{"compound": "NiPdSi2", "space_group": "Pmn21", "method": "DFT-PBE", "formation energy from the elements [eV per atom]": -0.48}
{"compound": "ScBa2BiO6", "space_group": "Fm-3m", "system": "P4/mmm order with 100% unlike pairs", "method": "DFT (LDA)", "remark": "doubtful: it includes the strain energy of another functional's geometry", "formation energy from the elements [eV per atom]": -2.85}
{"compound": "VMnMg2F10", "space_group": "P21/c", "method": "PBE+U", "formation energy from the elements [eV per atom]": -3.34}
{"compound": "Ti4IrNi3", "space_group": "P4/mmm", "method": "DFT-PBE", "remark": "doubtful: it includes the strain energy of another functional's geometry", "formation energy from the elements [eV per atom]": -0.47}
{"compound": "WTaS4", "space_group": "P-6m2", "method": "PBE+D3(BJ)", "formation energy from the elements [eV per atom]": -1.04}
{"compound": "Sn2Ru2Th", "space_group": "I4/mmm", "method": "PET-OMat-S (machine-learned potential)", "formation energy from the elements [eV per atom]": -0.27}
{"compound": "GaAlAg2Te4", "space_group": "I-4", "method": "PET-MAD-S 1.6 (machine-learned potential)", "formation energy from the elements [eV per atom]": -0.40}
{"compound": "Tl3TiF6", "space_group": "Fm-3m", "method": "DFT-PBE", "formation energy from the elements [eV per atom]": -2.37}
{"compound": "MoW3Te8", "space_group": "Pmm2", "method": "rev-vdW-DF2", "formation energy from the elements [eV per atom]": -0.10}
{"compound": "HfTa3Si4", "space_group": "Pmm2", "method": "DFT-PBE", "remark": "doubtful: it includes the strain energy of another functional's geometry", "formation energy from the elements [eV per atom]": -0.29}
{"compound": "Al2TaZr", "space_group": "P4/mmm", "method": "PET-OMAD-S (machine-learned potential)", "formation energy from the elements [eV per atom]": -0.30}
{"compound": "FeMo2", "space_group": "P-3m1", "system": "P-3m1 order with 42% unlike pairs", "method": "DFT (LDA)", "remark": "doubtful: it includes the strain energy of another functional's geometry", "formation energy from the elements [eV per atom]": 0.13}
{"compound": "Tl2RbBiI6", "space_group": "Fm-3m", "method": "SevenNet-0 (machine-learned potential)", "formation energy from the elements [eV per atom]": -0.73}
{"compound": "In2GaAlS6", "space_group": "P-6m2", "method": "SevenNet-l3i5 (machine-learned potential)", "formation energy from the elements [eV per atom]": -0.59}
{"compound": "Sn7C", "space_group": "Amm2", "method": "PW91", "formation energy from the elements [eV per atom]": 0.42}
{"compound": "CrZnTe2", "space_group": "R-3m", "method": "DFT-r2SCAN", "remark": "not the ground state; doubtful: it includes the strain energy of another functional's geometry", "formation energy from the elements [eV per atom]": -0.26}
{"compound": "caesium lithium molybdate", "space_group": "I-4", "method": "DFT (LDA)", "formation energy from the elements [eV per atom]": -2.44}
{"compound": "TiAlO3", "space_group": "P63/mmc", "method": "SCAN", "remark": "doubtful: it includes the strain energy of another functional's geometry", "formation energy from the elements [eV per atom]": -3.02}
{"compound": "berndtite (stannic sulfide)", "space_group": "P-3m1", "method": "PBE+D3(BJ)", "formation energy from the elements [eV per atom]": -0.53, "experimental value": "formation enthalpy -167 kJ/mol (298 K)"}
{"compound": "Ge2BiSb3Se8", "space_group": "C222", "method": "PET-OMAD-S (machine-learned potential)", "formation energy from the elements [eV per atom]": -0.18}
{"compound": "rock-salt titanium(II) oxide", "method": "SCAN", "remark": "doubtful: it includes the strain energy of another functional's geometry", "formation energy from the elements [eV per atom]": -2.54, "experimental value": "formation enthalpy -519 kJ/mol (cubic, 298 K)"}
{"compound": "In2PAs", "space_group": "P3m1", "method": "r2SCAN+D3(BJ)", "formation energy from the elements [eV per atom]": -0.36}
{"compound": "MoTaZrSi6", "space_group": "P2", "method": "DFT-r2SCAN", "formation energy from the elements [eV per atom]": -0.44}
{"compound": "BiSbS3", "space_group": "Cm", "method": "r2SCAN+D3(BJ)", "remark": "doubtful: it includes the strain energy of another functional's geometry", "formation energy from the elements [eV per atom]": -0.37}
{"compound": "Fe6PdNi", "space_group": "P4/mmm", "method": "DFT (LDA)", "remark": "doubtful: it includes the strain energy of another functional's geometry", "formation energy from the elements [eV per atom]": 0.12}
{"compound": "CuAl4", "space_group": "Ccce", "method": "PET-OMAD-S (machine-learned potential)", "formation energy from the elements [eV per atom]": 0.00}
{"compound": "Ru4GeSi3", "space_group": "R3", "method": "PET-MAD-S 1.6+D3(BJ) (machine-learned potential)", "formation energy from the elements [eV per atom]": -0.59}
{"compound": "VHf", "space_group": "R-3m", "method": "DFT-PBE", "formation energy from the elements [eV per atom]": 0.38}
{"compound": "SnSi3CGe3", "space_group": "Cm", "method": "DFT-PBE", "formation energy from the elements [eV per atom]": 0.18}
{"compound": "Ta2LiNaO6", "space_group": "R32", "method": "MACE-MPA-0+D3(BJ) (machine-learned potential)", "formation energy from the elements [eV per atom]": -2.87}
{"compound": "Bi4GaIn3", "space_group": "P-43m", "method": "DFT-PBE", "remark": "doubtful: it includes the strain energy of another functional's geometry", "formation energy from the elements [eV per atom]": 0.02}
{"compound": "MgY2Se4", "space_group": "Fd-3m", "method": "PW91", "remark": "doubtful: it includes the strain energy of another functional's geometry", "formation energy from the elements [eV per atom]": -1.81}